Computed values

[GAM] Sr₂AgCuBi₂ (Amm2, orthorhombic): calculated band gap = 0.00 eV
[HSE06] Ru₂CuAl₃ (P4/nmm, tetragonal), (100) surface, 10.6 Å film: calculated band gap = 0.00 eV